DFT results

We ran PBEsol on the (0001) face of rhombohedral Hf$_2$Zr$_5$B$_4$N$_4$ (space group R$\bar{3}$m, no. 166) and found that its work function φ is 4.66 eV.